First-principles data

polar orthorhombic (Pca21) HfO2 with Cr on 18.8% of the cation sites and compensating vacancies on 4.69% of the O sites, unstressed, disorder represented by a single Hf26Cr6O61 quasirandom cell
functional: hybrid DFT (HSE06)
remark: not checked against measurements; uncertain, as one strain is very soft
BH: 141 GPa
shear modulus (Voigt–Reuss–Hill average): 72 GPa

gas-phase DEA reaction WH2Cl2 + e⁻ → WH2Cl + Cl⁻
functional: ωB97M-V//ωB97X-D3(BJ)
remark: not checked against measurements
thermodynamic threshold (T = 0 K): 0.88 eV

CH3CHC(ads) → CH2CHC(ads) + H(ads) on HfSi(210) (Si termination, b < c < a setting)
functional: harmonic transition-state theory on rev-vdW-DF2
remark: this method missed its lab check on barriers
log10(k1/s⁻¹), forward step, T = 200 °C: 7.5
log10(k1/s⁻¹), forward step, T = 300 °C: 8.3
log10(k1/s⁻¹), forward step, T = 400 °C: 8.9
log10 kb (s⁻¹ per site, unit coverages) at 300 °C: 8.7

reaction Ru(CH2CHCHCH2)(PhEt)* → Ru(CH2CHCHCH)(PhEt)* + H* on Ru(0001), PhEt: ethylbenzene
functional: harmonic transition-state theory on RPBE//rev-vdW-DF2
log10(k1/s⁻¹), forward step, T = 200 °C: 5.7
log10(k1/s⁻¹), forward step, T = 300 °C: 6.9
log10(k1/s⁻¹), forward step, T = 400 °C: 7.8
log10 kb (s⁻¹ per site, unit coverages) at 300 °C: -3.9
log10 of the reactive sticking coefficient at 300 °C: -7.6